r2SCAN gives Cd2Si2AsP3 [C2] a root-mean-square displacement of cadmium atoms along a at 298 K of 0.116 Å, a u_rms(Cd) along b at 298 K of 0.108 Å, an rms displacement of Cd along c at 298 K of 0.107 Å, a root-mean-square displacement of silicon atoms along a at 298 K of 0.081 Å, a u_rms(Si) along b at 298 K of 0.083 Å and an rms displacement of Si along c at 298 K of 0.083 Å.
HSE06 + SOC predicts that hole carriers in beta-GaS [P63/mmc] has a thermoelectric power at 600 K and a carrier density of 1e+21 cm⁻³ of 58 μV/K.
r2SCAN with HSE06 band edges gives interstitial Cu in MgO [Fm-3m] (in the growth that favours it most) (remark: further charges may be stable) a formation energy (charge +2, Fermi level at VBM) of 2.42 eV and a formation energy (charge +1, Fermi level at VBM) of 3.63 eV.
r2SCAN + SOC predicts that ScFe2B6 [Immm] has a Fe orbital magnetic moment (spin quantization axis along [0 1 −0.46]) of 0.019 μ_B and a μ_orb of Fe (spins ∥ a) of 0.016 μ_B.
HSE06 + SOC gives holes in Sr2GeTe2S2 [P21/m] a thermoelectric power at 300 K and a carrier density of 1e+21 cm⁻³ of 21 μV/K.
r2SCAN + SOC gives Ti4Co3Cu [Pmmm] a μ_orb of Cu (spins ∥ c) of 0.005 μ_B.
r2SCAN + SOC gives Nb4AlC3 MAX phase (remark: The undoped crystal's own electrons and holes change the coefficient by 10 μV/K or more up to 10²¹ per cm³ at 300 K, up to 10²¹ at 600 K and up to 10²¹ at 900 K, and the second set's often at heavier doping and lower temperature too. Those values, of which some even have their sign reversed, hang on the overlap, and on giving electrons and holes the same relaxation time. r2SCAN can close a real gap. HSE06 gives these bands no gap) an intrinsic electrical conductivity in the c direction divided by the relaxation time at 300 K of 85 ×10¹⁸ per Ω m s, an intrinsic electrical conductivity in the c direction divided by the relaxation time at 600 K of 85 ×10¹⁸ per Ω m s and an intrinsic electrical conductivity in the c direction divided by the relaxation time at 900 K of 86 ×10¹⁸ per Ω m s.
HSE06 gives P on Ge's site next to Y on Ge's site in α-quartz GeO2 [P3121] a transition level ε(+1/0) measured from the VBM of 1.28 eV and a transition level ε(+1/0) measured down from the CBM of 4.27 eV.
r2SCAN shifted to the HSE06 gap gives AgCd2TeO6 [P1] a refractive index at a wavelength of 589 nm of 1.86.
r2SCAN+rVV10 predicts that PtCr2Te6 [P-31m] has a platinum electric field gradient (Vzz) of 1.58 ×10²¹ V/m² and a platinum electric field gradient (EFG) asymmetry parameter of 0.00.
r2SCAN+U gives Mg2FeRuO6 [R3] a root-mean-square displacement of Mg along one axis at 298 K of 0.071 Å, a root-mean-square displacement of Fe along one axis at 298 K of 0.063 Å, a root-mean-square displacement of Ru along one axis at 298 K of 0.052 Å and a root-mean-square displacement of O along one axis at 298 K of 0.070 Å.
r2SCAN predicts that AgTeSeO6 [C2/c] has a minimum Se–O interatomic distance of 1.84 Å, a minimum Te–O interatomic distance of 1.92 Å and a minimum Ag–O interatomic distance of 2.28 Å.
r2SCAN with HSE06 band edges gives a Nb dopant on a Hf site in Hf3O3N2 [Cmcm] (site (0, 0.14, 0.56), multiplicity 8, Wyckoff letter f) (remark: further charges may be stable) a 300 K emission peak width (FWHM) for capture of a VBM hole by the 0 charge state of 0.61 eV.
r2SCAN with HSE06 band edges predicts that a S dopant on a N site in ZnAlON [Pmc21] (chemical potential limit: equilibrium with host decomposition phases) has a formation energy (charge +1, Fermi level at VBM) of 0.24 eV.
In the lab, CuO (C2/c) shows an ordered moment of 0.6 μB (monoclinic, for Cu). HSE06 gives tenorite (CuO) a spin magnetic moment μS on the copper atom of 0.70 μ_B.
r2SCAN+rVV10 predicts that the 193Ir Mössbauer spectrum of La4IrTe2S [P2/m] has a ΔEQ(Ir) of -6.79 mm/s, an iridium electric field gradient (Vzz) of -43.6 ×10²¹ V/m² and an iridium electric field gradient (EFG) asymmetry parameter of 0.23.
r2SCAN gives the 193Ir Mössbauer spectrum of LaRhIrP2 [P4/nmm] a ΔEQ(Ir) of -0.33 mm/s, an iridium electric field gradient (Vzz) of -2.13 ×10²¹ V/m² and an iridium electric field gradient (EFG) asymmetry parameter of 0.00.
r2SCAN predicts that TiCo2Pt [P4/mmm] has a cobalt electric field gradient (EFG) asymmetry parameter of 0.11.
HSE06 + SOC predicts that hole carriers in clinopyroxene CaZnGe2O6 has a thermoelectric power at 300 K and a carrier density of 1e+18 cm⁻³ of 695 μV/K, a thermoelectric power at 300 K and a carrier density of 1e+19 cm⁻³ of 496 μV/K, a thermoelectric power at 300 K and a carrier density of 1e+20 cm⁻³ of 300 μV/K and a thermoelectric power at 300 K and a carrier density of 1e+21 cm⁻³ of 119 μV/K.
r2SCAN predicts that Ca2Pd3Au [R-3m] has a gold electric field gradient (Vzz) of -30.8 ×10²¹ V/m², a gold electric field gradient (EFG) asymmetry parameter of 0.00, a magnitude of e²qQ/h at the Au site of 408 MHz and a maximum gold nuclear quadrupole resonance (NQR) frequency of 204 MHz.
r2SCAN predicts that KPt2S3 [R-3m] has an rms displacement of K along c at 298 K of 0.143 Å, an rms displacement of K perpendicular to c at 298 K of 0.199 Å, an rms displacement of Pt along c at 298 K of 0.131 Å, an rms displacement of Pt perpendicular to c at 298 K of 0.083 Å, an rms displacement of S along c at 298 K of 0.135 Å and an rms displacement of S perpendicular to c at 298 K of 0.097 Å.
r2SCAN+U and HSE06 predicts that WO2F [C2/c] has a vibrational frequency with the highest IR intensity of 649 cm⁻¹, an IR intensity of the most intense mode of 2308 km/mol, an IR intensity summed over all modes of 7275 km/mol and a maximum polar-mode LO frequency ωLO of 821 cm⁻¹.
HSE06 with a spin-orbit shift predicts that 1L-BiOI/1L-GeI2 has a calculated bandgap of GeI2 of 2.665 eV and a calculated bandgap of BiOI of 1.938 eV.
r2SCAN+rVV10 shifted to the HSE06 gap gives Rb8I4Br3 [C2/m] a refractive index at 589 nm in a direction 22° from the a axis of 1.32, a RI at 589 nm (67° from the c axis) of 1.51 and a b-axis refractive index at 589 nm of 1.52.
r2SCAN with HSE06 band edges predicts that an Al dopant on a C site in 8H-SiC (2b site (1/3, 2/3, 0.22)) (remark: further charges may be stable) has a number of unpaired electrons in the +3 charge state of 2.
GW (G0W0 from r2SCAN) predicts that CoInTeO6 [P312] has a calculated smallest valence-to-conduction band separation at the same k-point of 3.18 eV, a calculated fundamental gap including spin–orbit effects of 2.90 eV and a calculated SOC-corrected minimum direct gap of 3.17 eV.
r2SCAN predicts that BaCoZnGa2 [P4/mmm] has a spin wave stiffness D of 629 meV Å² and an exchange stiffness coefficient of 2.2 pJ/m.
r2SCAN + SOC predicts that Sc3CoIr2 [Cmmm] has a MAE/V of 0.29 MJ/m³ and a magnetic anisotropy energy (MAE) of 0.18 meV per magnetic atom.
r2SCAN+rVV10 gives HgGaSbTe [R3m] a root-mean-square displacement of Hg along one axis at 298 K of 0.189 Å, a root-mean-square displacement of Ga along one axis at 298 K of 0.126 Å, a root-mean-square displacement of Sb along one axis at 298 K of 0.121 Å and a root-mean-square displacement of Te along one axis at 298 K of 0.145 Å.
Experimentally, Ba3V2O8 (R-3m) has an optical gap of 4.0 eV (rhombohedral, fundamental absorption boundary, optical absorption). G0W0 from r2SCAN, plus r2SCAN's shift by spin-orbit coupling gives palmierite-type Ba3V2O8 (structure from r2SCAN relaxation) a calculated smallest valence-to-conduction band separation at the same k-point of 6.12 eV.
r2SCAN gives Zr2AuAl [I4/mmm] a magnitude of e²qQ/h at the Au site of 84.0 MHz and a maximum gold nuclear quadrupole resonance (NQR) frequency of 42.0 MHz.
DD-RSH-CAM gives a native In interstitial in BaIn2O4 [P21/c] a transition level ε(+3/+1) measured from the VBM of 2.81 eV and a transition level ε(+3/+1) measured down from the CBM of 1.11 eV.